Simulation summary

[r2SCAN+rVV10] amorphous SiO2 with 4.1 × 10¹⁴ F atoms/cm², HfCl4 adsorbed, 1.45 nm² supercell (remark: not checked against measurements; one patch of a glass that a learned potential made; the slab has a lower form): non-dissociative adsorption energy (negative if bound) = -0.62 eV